Mn5WTa4 (space group #123) was studied in r²SCAN, where its Ta 5d orbital occupancy per atom equals 4.0, its Ta 5d-band center vs. EF (occupied states) equals -3.11 eV, its W 5d orbital occupancy per atom equals 4.9, its W 5d-band center vs. EF (occupied states) equals -3.64 eV, its Mn 3d orbital occupancy per atom equals 6.0 and its Mn 3d-band center vs. EF (occupied states) equals -2.28 eV.